Computed values

According to r2SCAN+rVV10, Mo(CO)6 adsorbed on a full inhibitor layer of butyltrihydroxysilane (bound by Si(nBu)(OH)3 → SiC4H11O3* + ½ H2; 5.4 per nm²) on pristine W(110) (surface cell area 1.48 nm²) (remark: not checked against measurements) has a molecular adsorption energy, E(surface + molecule) − E(surface) − E(molecule) of -0.42 eV.
At the optB88-vdW//r2SCAN+rVV10 level, W(CO)6 adsorbed on a full inhibitor layer of butanethiol (bound by BuSH → C4H9S* + ½ H2; 5.6 per nm²) on bare TiN(100) (1.78 nm² cell) (remark: not checked against measurements; its electronic state is in doubt; the reference layer relaxed to a lower form) shows a molecular adsorption energy, E(surface + molecule) − E(surface) − E(molecule) of -0.43 eV.
At the optB88-vdW//r2SCAN+rVV10 level, CF3C2H4SH adsorbed on amorphous Si3N4 film surface with NH2 and NH site densities of 4.3 and 4.3 nm⁻², respectively (surface cell area 1.16 nm²) (remark: not checked against measurements; one patch of a glass that a learned potential made; the slab has a lower form) shows a molecular adsorption energy, E(surface + molecule) − E(surface) − E(molecule) of -0.88 eV.
At the ωB97M-V//r2SCAN+rVV10 level, HfCl4 adsorbed on a full inhibitor layer of 2,2,6,6-tetramethyl-3,5-heptanedione (enol) (bound by Hthd + OH* → C11H19O2* + H2O; 1.4 per nm²), less one molecule per cell, on amorphous SiO2 with 4.1 OH per nm² (1.45 nm² cell) (remark: not checked against measurements; one patch of a glass that a learned potential made; the slab has a lower form) shows a molecular adsorption energy, E(surface + molecule) − E(surface) − E(molecule) of -1.57 eV.
At the r2SCAN+rVV10 level, H2 adsorbed on amorphous MoO3 with 4.1 OH per nm² (a model of molybdenum's native oxide), carrying the product of O-H* + MoO2Cl2 → O-MoO2Cl* + HCl (surface cell area 1.46 nm²) (remark: not checked against measurements; one patch of a glass that a learned potential made; the precursor's own reaction is doubtful) shows a molecular adsorption energy, E(surface + molecule) − E(surface) − E(molecule) of -0.04 eV.
According to HSE06-D3(BJ)//r2SCAN+rVV10, PH3 adsorbed on amorphous HfO2 surface bearing 6.7 OH groups per nm² (surface cell area 1.19 nm²) (remark: not checked against measurements; one patch of a glass that a learned potential made) has a molecular adsorption energy, E(surface + molecule) − E(surface) − E(molecule) of -0.70 eV.
At the rev-vdW-DF2//r2SCAN+rVV10 level, bis(ethylbenzene)molybdenum adsorbed on bare Mo(110) (1.12 nm² cell) (remark: this method missed its lab check on desorption; a structure isn't fully relaxed; crowded by its periodic images; the adsorbed molecule has a nearly broken bond) shows a molecular adsorption energy, E(surface + molecule) − E(surface) − E(molecule) of -3.51 eV.
At the optB88-vdW//r2SCAN+rVV10 level, RuO4 adsorbed on a full inhibitor layer of trichloro(propyl)silane (bound by Si(nPr)Cl3 → SiC3H7Cl* + 2 Cl*; 1.3 per nm²) on pristine Ru(0001) (surface cell area 1.57 nm²) (remark: not checked against measurements) shows a molecular adsorption energy, E(surface + molecule) − E(surface) − E(molecule) of -4.16 eV.
At the optB88-vdW//r2SCAN+rVV10 level, pivalic acid adsorbed on pristine Cu(111) (surface cell area 0.88 nm²) (remark: not checked against measurements) shows a molecular adsorption energy, E(surface + molecule) − E(surface) − E(molecule) of -0.70 eV.
According to ωB97M-V//r2SCAN+rVV10, MoO2Cl2 adsorbed on a full inhibitor layer of butyl(dimethylamino)dimethylsilane (bound by SiMe2(nBu)(NMe2) + H* → SiC6H15* + C2H7N; 2.7 per nm²) on amorphous Al2O3 surface bearing 7.2 OH groups per nm² (surface cell area 1.11 nm²) (remark: not checked against measurements; one patch of a glass that a learned potential made; the slab has a lower form) has a molecular adsorption energy, E(surface + molecule) − E(surface) − E(molecule) of -0.50 eV.
According to rev-vdW-DF2//r2SCAN+rVV10, HfCl4 adsorbed on NiSi(010) (bare, space group Pnma, shortest axis b) (surface cell area 1.13 nm²) (remark: not checked against measurements; includes a rearrangement of the surface; the slab has a lower form) has a molecular adsorption energy, E(surface + molecule) − E(surface) − E(molecule) of -1.68 eV.
According to r2SCAN+rVV10, MoCl5 adsorbed on a full inhibitor layer of bis(dimethylamino)dimethylsilane (bound by SiMe2(NMe2)2 → SiC6H17N2* + ½ H2; 1.2 per nm²) on bare Pt(111) (1.67 nm² cell) (remark: not checked against measurements) has a molecular adsorption energy, E(surface + molecule) − E(surface) − E(molecule) of -3.72 eV.
At the rev-vdW-DF2//r2SCAN+rVV10 level, SiH3Cl adsorbed on amorphous Si2N2O with surface coverages of 1.7 nm⁻² for NH2, 3.4 nm⁻² for OH and 3.4 nm⁻² for NH (surface cell area 1.18 nm²) (remark: not checked against measurements; one patch of a glass that a learned potential made; the slab has a lower form) shows a molecular adsorption energy, E(surface + molecule) − E(surface) − E(molecule) of -0.39 eV.